First-principles data

TASK gives W_Zn with added H near the a-HfO2/a-InGaZn4O7 interface (0.3 Å into the amorphous HfO2 from interface 1) (remark: one site in one model; one charge is only metastable; the glass itself may hold the carrier; includes a wider rearrangement of the stack; the same calculation in HSE06 missed its lab check) an ε(+3/+2) − E_VBM, a-InGaZn4O7 of 2.79 eV.
HSE06 hybrid DFT predicts that N_O point defect close to the interface of amorphous Al2O3 on amorphous InGaZn4O7 (2.2 Å into the amorphous InGaZn4O7 from interface 1) (remark: one site in one model; a metastable level; the glass itself may hold the carrier; includes a wider rearrangement of the stack; this method missed its lab check) has an ε(+4/+3) − E_VBM, a-InGaZn4O7 of 1.79 eV and an ε(+2/+1) − E_VBM, a-InGaZn4O7 of 2.05 eV.